Simulation summary

regular Si-Si bond with added OH near the interface of SiO2 on Si0.75Ge0.25(001) strained to Si, 1.6 Å deep in Si₀.₇₅Ge₀.₂₅, measured from interface 1 / HSE06 (remark: one site in one model; shallow levels aren't counted; a lower structure may be missing) / defect charge q stable over the whole Si₀.₇₅Ge₀.₂₅ bandgap 1 e
CuAu-I ordered GaInAs₂ (P4̄m2), Vac_Ga-S_As, ordered alloy, ground-state structure in each charge state / HSEsol (remark: not checked against measurements) / P_min (q = -2, E_F at VBM), lowest principal value of the elastic dipole tensor P_ij (P > 0 for expansion) -9.9 eV / elastic dipole P_mid (intermediate eigenvalue, positive for outward expansion of the crystal), charge -2, E_F = VBM -7.6 eV / P_1 in the -2 charge state for E_F = E_v (elastic dipole principal values ordered P_1 ≥ P_2 ≥ P_3, positive for dilatation of the crystal) -5.3 eV
Al2O3 on GaN(0001), added F atom (bonded to 1 Ga at 1.92 Å and 1 Al at 1.97 Å with an angle of 92°; 0.2 Å into the amorphous Al2O3 from the interface at the Ga face (0001) of GaN) at an N vacancy with added 2 F (charge +1; 1.1 Å into the GaN from the interface at the Ga face (0001) of GaN) in a stack / HSE06 (remark: one small model of the interface; the glass has partly ordered; includes a wider rearrangement of the stack) / ground-state intrinsic atomic orbital (IAO) charge on the fluorine atom -0.47 e
α-cristobalite SiO₂(101) slab bearing 4.9 single silanols (≡Si-OH) per square nanometer of surface, band of the O-H stretch of weakly hydrogen-bonded OH bonded to Si (the higher in wavenumber of 2 such; 3 modes per cell) at the reacting site before the step O-H* + MoCl5 → O-MoCl4* + HCl, cell covering 1.6 square nanometres / PBEsol (remark: such values missed their lab check in r2SCAN+rVV10) / intensity-weighted average harmonic wavenumber 3588 1/cm
OH-terminated amorphous Ta₂O₅ (4.7 OH nm⁻²), etch step HBr(g) → Br (held as an anion, near the surface but with no covalent bond to it) + H (on 1 O) (HBr splitting its H-Br bond, starting over Ta and O), computational cell spanning 1.27 nm² in the surface plane / r2SCAN+rVV10 (remark: one patch of a glass that a learned potential made; the surface is metastable, as it has a lower form; charges from the smooth valence density) / total Bader charge Q of the gas-derived atoms in the adsorbed-product structure -0.06 e
bare Pt(111) slab, Cl atom (in AlCl2; bonded to Al) of the adsorbed product of the step AlCl3 → AlCl2* + Cl*, adsorbed at a surface density of 0.94 × 10¹⁴ per cm² / RPBE ΔSCF on r2SCAN+rVV10 geometries (remark: not checked against measurements; the program warned about the relaxation's electronic state; the product may have lower forms) / Cl 2p3/2 binding energy shift relative to Cl bonded to Al in gas-phase AlCl₃ (work function of the adsorbate-free surface added) -2.54 eV
the transition state of the gas-phase protolysis SnCl3I + HI → SnCl2I2 + HCl, singlet path / ωB97X-D3(BJ) / forming H–Cl bond length 1.56 Å / Mayer bond order of the incipient H···Cl bond 0.45
P42/nmc-phase HfO₂ whose cation sites are 12.5% La and whose O sites are 3.12% vacant, the vacancies compensating the dopant, polar-phase (111) in-plane lattice, ε_∥ = 0%, this phase in its lowest-energy epitaxial orientation, single quasirandom Hf₂₈La₄O₆₂ supercell / r2SCAN+rVV10 (remark: this method missed its lab check; the tetragonal cell is distorted, and is tetragonal only on average; nearer to cubic than to tetragonal) / energy relative to the polar o-phase (Pca2_1) film -14.4 meV per formula unit
gaseous W(C2Me2)(CO)5, name: (2-butyne)pentacarbonyltungsten / PBE0-D3(BJ)//ωB97X-D3(BJ) (remark: not checked against measurements) / VIE 7.37 eV / adiabatic ionisation potential (AIP) 7.14 eV / adiabatic EA (anion relaxes to weakly associated fragments) 1.00 eV / vertical electron detachment energy of the weakly bound anionic fragment complex 2.03 eV
gas-phase dissociation CoCp(SMe2) → CoCp + Me2S / r2SCAN-D4//ωB97X-D3(BJ) (remark: not checked against measurements) / energy required to break the bond at T = 0 K 1.72 eV
initially bare amorphous InGaZnO4, then modified (O replaced by 2 Br: 3.4 per nm²), recoil ejection of InBr from the surface, kick along the outward normal to the group InBr as a whole, which has 3 In-O and 2 In-Br bonds to the surface and whose In lies 1.86 Å below the highest atom, 1.16 nm² cell at 0 K / r2SCAN (remark: not checked against measurements; a learned potential made the glass) / single-point removal energy of neutral InBr with no geometry optimization 6.59 eV
the reaction Al(CH3CH(CH2)CH3)2(Me-amd)* → Al(CH3CH(CH2)CH3)2* + Me-amd* on Al-terminated Ni2Al3(10-11), Me-amd: N,N'-dimethylacetamidinate / RPBE//rev-vdW-DF2 / energy barrier for the surface reaction from the adsorbed initial state 0.19 eV / E_TS − E(gas-phase reactant) -0.11 eV
BH₂* on B-precovered Rh(211), 10.3 B nm⁻², 1.07 nm² of surface per periodic cell / r2SCAN+rVV10//rev-vdW-DF2 (remark: the same calculation in rev-vdW-DF2 missed its lab check on clean surfaces; the slab's lower magnetic state isn't used) / ΔE_form (ref. BH₃(g) and H₂(g)) -2.51 eV / change in adsorbate binding energy from the clean surface (positive = weakened, negative = strengthened) 0.34 eV
diffusion of the interstitial H along the coincidence interface of RuAl(110) with Ti-terminated TiN(111), matched at 13:21 surface cells, rotated by 11.3°, TiN strained by 1.7% and -1.2% / r2SCAN (remark: this method missed its lab check; an idealized interface) / defect formation energy at the boundary minus that of the same defect in bulk RuAl -0.63 eV
phosphorus substituting for carbon with added hydrogen close to the interface of SiO₂ with the (0001) and (000-1) faces of 4H-SiC, at a depth of 3.8 Å in 4H-SiC, measured from interface 1 between its Si face (0001) and SiO₂ / HSE06 (remark: one site in one model; the passivant doesn't stay bonded at the defect) / net spin magnetic moment in charge state +2 0.00 μB
amorphous In-Ga-Zn oxide (In:Ga:Zn = 1:4:1), O atom (bonded to 1 Ga and 2 Zn; 3.02 Å from the defect) at an O vacancy (charge +2; the missing O was bonded to 1 In, 1 Ga and 1 Zn; nearest metals Ga at 2.4 Å, Zn at 2.6 Å, In at 2.6 Å, Ga at 2.8 Å and Ga at 2.9 Å) / LAK on r2SCAN geometries (remark: such values missed their lab check; a learned potential made the glass; the sign means little, as η is near 1) / NQCC C_Q for ¹⁷O -4.39 MHz